Computed values

Compound, Case, Method, Remark, Result
Ta_Rh defect 4.3 Å beneath the Al/Rh-terminated (110) surface of RhAl, -, r2SCAN+rVV10 on rescaled rev-vdW-DF2 geometries, the same calculation in rev-vdW-DF2 missed its lab check on pure metals, Ta_Rh defect formation energy with chemical potentials from solid Ta and solid Rh 3.82 eV
one F atom filling a monovacancy 5.2 Å beneath the Mo(111) surface, F displaced from the lattice site after relaxation, rev-vdW-DF2, this method missed its lab check on pure metals, "incorporation energy of F in place of Mo (F supplied by gaseous HF minus ½ H2, displaced atom going to crystalline Mo) 3.77 eV"